According to r2SCAN+rVV10, SiH3(NEt2) adsorbed on bare Rh(111) (coverage 1.01 per nm², reacted: split into SiC4H10N (on Rh) and 3 × H (on Rh), 3 Si-H bonds opened) has a length of the shortest adsorbate-to-surface Si-Rh bond of 2.27 Å and a length of the shortest adsorbate-to-surface H-Rh bond of 1.78 Å.
According to harmonic transition-state theory on rev-vdW-DF2, H2(ads) → 2 H(ads) on Mo(321) with 10.8 preadsorbed O atoms per nm² (slab area 1.11 × 10⁻¹⁴ cm² per cell) (remark: this method missed its lab check on clean surfaces' barriers; may be too fast, as any rise to the separated fragments isn't counted) has a log10(k_rev/s⁻¹) at 300 °C, per site at unit coverages of 2.6.
According to HSE06-D3(BJ)//r2SCAN+rVV10, the reaction GeH4(g) + Cl* → H* + GeH3Cl(g) (exchange with a surface group; the two bonds swap partners) at a surface Ge atom next to Si on Si(001)-(2×1)-Cl surface (slab model with a 2.36 nm² lateral cell) (remark: not checked against measurements) has a ΔE_ads before reaction (negative if bound) of -0.19 eV, a ΔE_rxn from the separated reactants to the separated products of 0.04 eV, a reaction energy from separated reactants to adsorbed products, before desorption of -0.02 eV and a desorption energy of the gaseous product of 0.07 eV.
According to rev-vdW-DF2, Al(CH3)2Cl2(ads) + Ti(CH3)Cl2(ads) → Ti(CH3)2Cl2(ads) + Al(CH3)Cl2(ads) on Al-terminated γ-TiAl(110) (remark: this method missed its lab check; only an estimate, as no saddle converged) has an E_act vs. separately adsorbed reactants of 0.78 eV.
According to r2SCAN+rVV10, a C atom (bonded to 3 H and O; one of 3 alike) of gaseous trimethoxy(propyl)silane (Si(nPr)(OMe)3) (free molecule) has a d_C-H of 1.09 Å and a d_C-O of 1.42 Å.
According to HSE06 on r2SCAN geometries, an O atom (bonded to 3 In and 1 Ga; 3.84 Å from the defect) at interstitial H (charge -1; as H on metal; nearest metals Ga at 1.6 Å, Ga at 2.1 Å, Ga at 3.1 Å, In at 3.2 Å and In at 3.2 Å) in amorphous multicomponent oxide with In, Ga and Zn cations in a mole ratio of 3:1:1 (remark: such values missed their lab check; a learned potential made the glass; usually not the lowest form at this charge) has a ¹⁷O C_Q of -3.18 MHz.
According to ωB97M-V//ωB97X-D3(BJ), Mo(CO)3⁺ formation via neutral loss of PH3 from Mo(CO)3(PH3)⁺ in the gas phase (remark: not checked against measurements; far from the other functionals) has an energy change on dissociation at 0 K of 1.71 eV.
According to ωB97M-V without VV10//ωB97X-D3(BJ), gaseous W(iPr)Cl5 (name: pentachloro(isopropyl)tungsten) has a permanent electric dipole moment of 3.14 D.
According to rev-vdW-DF2 on r2SCAN+rVV10 geometries, the reaction Si-N + NH3 → Si-NH2 + H-N of one molecule with one Si-N bond in hydrogenated amorphous silicon nitride (SiN:H) with 20% H (modelled as Si44N62H26) (at one 1.71 Å bond picked as typical, with the attacked Si bonded to 4 N, and the leaving N to 3 Si at angles of 111° and 131° to the bond) (remark: barely checked against measurements; the glass is a bond-switching model; probably about 0.2 eV too low, to judge by coupled cluster on molecules; the attacked bond doesn't fully break) has a transition-state energy relative to the gas-phase molecule and pristine glass of 3.23 eV and an activation energy relative to the molecule's lowest-energy state next to the bond of 2.14 eV.
At the HISS + one-dimensional multiphonon theory with HSE06 coupling level, a substitutional Ga impurity at the Si site in low quartz (silicon dioxide) (net magnetization 2 μB (q = +1), 1 μB (q = 0), metastable geometry for q = 0) (remark: from an extrapolated curve; such values missed their lab check badly, and real capture can be far faster) shows a direct non-radiative multiphonon capture cross-section for holes at 300 K, defect initially in charge state 0 of 6.6e-16 cm².
At the PBE0-D3(BJ)//ωB97X-D3(BJ) level, the gas-phase dissociative ionization e⁻ + CHF2Br → CHF2 + Br⁺ + 2 e⁻ shows a thermodynamic threshold energy at 0 K of 14.66 eV.
At the PBE0-D3(BJ) level, the gas-phase reaction Hf(nPr)Cl3 → HfHCl3 + propene (remark: not checked against measurements) shows a heat of reaction at 298 K (ΔH, negative if exothermic) of 139.6 kJ mol⁻¹ and a reaction entropy at a temperature of 298 K and a pressure of 1 bar of 160 J/(mol K).
According to r2SCAN, an O atom (bonded to 4 In; 3.49 Å from the defect) at interstitial H (charge -1; as H on metal; nearest metals In at 1.9 Å, In at 2.0 Å, Ga at 2.8 Å, Ga at 3.2 Å and In at 3.4 Å) in amorphous ternary oxide containing indium and gallium in a mole ratio of 3 to 1 (remark: such values missed their lab check; a learned potential made the glass; usually not the lowest form at this charge) has a ¹⁷O C_Q of 1.75 MHz and an EFG asymmetry parameter η of 0.53.
According to PBE0-D3(BJ)//ωB97X-D3(BJ), the exchange reaction Al(C2H5)3(g) + Al(CH3)3(g) → Al(C2H5)2(CH3)(g) + Al(C2H5)(CH3)2(g) (remark: not checked against measurements) has a heat of reaction ΔH at 298 K of -0.3 kJ mol⁻¹.
According to ωB97M-V/C-PCM//B3LYP-D4, the attack of aqueous F⁻ that breaks the Si–Si bond of the SiGe cluster model Si(GeH3)(SiH3)(OH)-SiH3 (3 additional explicit water molecules, 1 M etchant, associative mechanism) (remark: this method missed its lab check) has a relative Gibbs energy of the pre-reactive complex (25 °C, separated reactants as zero) of 19.5 kJ mol⁻¹, an activation free energy from the separated reactants to the first transition state (Si–F bond formation) at 25 °C of 39.3 kJ mol⁻¹, a Gibbs free energy of the first intermediate (adduct) relative to the separated reactants at 25 °C of 17.0 kJ mol⁻¹, a ΔG‡ of TS2 (Si–Si scission, 25 °C) measured from the separated reactants of 58.1 kJ mol⁻¹, a second-intermediate free energy referenced to the free reactants (bond broken, entering group bonded to the centre, 25 °C) of 49.9 kJ mol⁻¹ and a G_rel of the product complex (25 °C, reference: infinitely separated reactants) of -60.1 kJ mol⁻¹.
At the scalar-relativistic PBE0 level, an isolated neutral Ga–As atom pair (lowest potential curve found, separated-atom asymptote set to zero) (remark: not checked against measurements) shows a two-body interaction energy at 2 Å separation of -1.043 eV and a two-body interaction energy at 2.2 Å separation of -1.761 eV.
At the B3LYP-D4/C-PCM level, the intermediate in the aqueous cleavage of the Si-O bond of Si(OSi(OH)3)2(OH)-OSi(OH)3 (a cluster model of SiO2) by F⁻ (3 further explicit waters, etchant at 1 mol/L, associative path; at this point: adduct) shows an internuclear distance of the scissile Si–O bond to the leaving group of 1.798 Å, a new-bond length d(Si–F) of 1.749 Å and a new bond–leaving group bond angle of 176 degrees.
At the r2SCAN+rVV10 level, pentakis(dimethylamido)tantalum adsorbed on a full inhibitor layer of butanethiol (bound by BuSH → C4H9* + S* + ½ H2; 2.7 per nm²), less one molecule per cell, on bare W(110) (1.48 nm² cell) (remark: the inhibitors move aside, over an unknown barrier) shows a closest H···W contact, H of the molecule to W of the surface of 2.35 Å, a Ta height of the precursor above the pristine layer's top heavy atom of 1.2 Å and an adsorbate net charge from Bader analysis of -0.02 e.
According to PW6B95-D3(BJ)//ωB97X-D3(BJ), the prereaction complex for the ligand exchange WO2Cl2(g) + AlI3(g) → WO2ClI(g) + AlClI2(g) (in the singlet electronic state) (remark: not checked against measurements) has a H_rel (298 K, separated reactants as zero) of -108.7 kJ mol⁻¹.
According to r2SCAN + transition-state theory with r2SCAN vibrations, orthorhombic nickel monosilicide (NiSi) [Pnma, orthorhombic] (0.2 at.% Ni-rich) (remark: this method missed its lab check on diffusion in compounds; a lower path may exist) has an Arrhenius activation energy of the b-axis net-transport diffusion coefficient (not the tracer one) of Si at 300 °C of 1.39 eV, a lg D of Si parallel to b at 100 °C, mass-transport diffusivity rather than tracer diffusivity, D in cm² s⁻¹ of -22.7, a lg D of Si parallel to b at 300 °C, mass-transport diffusivity rather than tracer diffusivity, D in cm² s⁻¹ of -16.4, a lg D of Si parallel to b at 400 °C, mass-transport diffusivity rather than tracer diffusivity, D in cm² s⁻¹ of -14.6, a pre-exponential D0 for net mass transport of Si along [010], non-tracer of 6e-05 cm²/s and an activation volume ΔV* of the net-transport diffusion coefficient of Si along b (not the tracer coefficient) of 0.73 atomic volumes.
According to CCSD(T)//ωB97X-D3(BJ), the loss of Cl⁻ from WF5Cl on gas-phase electron attachment to leave neutral WF5 (remark: not checked against measurements; some of this molecule's thresholds have a large triples correction) has a thermodynamic threshold energy at 0 K of -0.32 eV.
At the r2SCAN + T-matrix and Boltzmann transport level, a substitutional As impurity at the Mg site in magnesia (MgO) (+1 charge state, excluding phonon scattering by free carriers) (remark: this method missed its lab check on dopants that give free carriers; the defect's scattering is probably a little low) shows a defect density threshold for 10% suppression of κph at T = 300 K of 4.1e+19 cm⁻³ and a defect density threshold for 50% suppression of κph at T = 300 K of 5.9e+20 cm⁻³.
At the ωB97X-D3(BJ) level, gaseous GeCl2(OMe)⁻ (singlet, anion of: dichloro(methoxo)germanium) shows a distance between the central Ge atom and a coordinating Cl atom of 2.336 Å, a distance between the germanium and oxygen atoms of 1.825 Å, a Cl–Ge–Cl angle of 96 degrees and an angle between the Ge–Cl and Ge–O bonds of 97 degrees.
According to r2SCAN, orthorhombic Mg2Ru5B4 [Pbam, orthorhombic] (geometry optimized at the r²SCAN level, axis convention c < a < b) has a resistivity–mean free path product for transport along a, constant-λ approximation of 31.5 ×10⁻¹⁶ Ω m², a ρ₀λ product along b (constant mean free path approximation) of 18.5 ×10⁻¹⁶ Ω m², a product of bulk resistivity and electron mean free path for current along c, with constant mean free path of 11.4 ×10⁻¹⁶ Ω m² and a ρλ (constant λ, from direction-averaged σ) of 17.3 ×10⁻¹⁶ Ω m².